Simulation summary

Compound  Case  Method  Remark  Result
bare TiN(100)  reaction [C4H9S]* + Mo(C6H6)2 → [C4H9S]Mo(C6H6)* + C6H6 at a full inhibitor layer of butanethiol (bound by BuSH → C4H9S* + ½ H2; 5.6 per nm²), 1.78 nm² cell, gas at 10 Pa  transition-state theory on optB88-vdW//r2SCAN+rVV10  not checked against measurements; a structure isn't fully relaxed; from a constrained structure, not a true saddle; its electronic state is in doubt; the reference layer relaxed to a lower form; with estimated vibrations  log10 of the reaction probability per surface collision at 250 °C -55.2
clean (110) surface of molybdenum  reaction GaCl3 → Ga* + Cl* + Cl* + Cl* (in which further bonds part too), 1.12 nm² slab cell, gas phase at 10 Pa  transition-state theory on r2SCAN+rVV10  this method missed its lab check on sticking probabilities; a lower, reacted state exists; an upper limit; no saddle was found  log10 of the reaction probability per surface collision at 250 °C 0.0
gas-phase ligand-exchange reaction Zn(C$_2$H$_5$)$_2$ + Si$_2$H$_6$ → ZnH(C$_2$H$_5$) + CH$_3$CH$_2$SiH$_2$SiH$_3$  -  transition-state theory with Eckart tunneling on ωB97M-V//ωB97X-D3(BJ)  not checked against measurements  log₁₀ reaction probability per collision (100 °C, high-pressure limit) -23.5; log₁₀ reaction probability per collision (200 °C, high-pressure limit) -19.8; log₁₀ reaction probability per collision (300 °C, high-pressure limit) -17.3; log₁₀ reaction probability per collision (400 °C, high-pressure limit) -15.6
the gas-phase reaction Al(CH3)3 + SiCl(OSiH3)3 → Al(CH3)2Cl + Si(CH3)(OSiH3)3  second reactant: a molecular model of a chloride; surface modeled: silica  transition-state theory with Eckart tunneling on ωB97M-V//ωB97X-D3(BJ)  not checked against measurements  log₁₀ reaction probability per collision (100 °C, high-pressure limit) -18.1; log₁₀ reaction probability per collision (200 °C, high-pressure limit) -15.8; log₁₀ reaction probability per collision (300 °C, high-pressure limit) -14.3; log₁₀ reaction probability per collision (400 °C, high-pressure limit) -13.2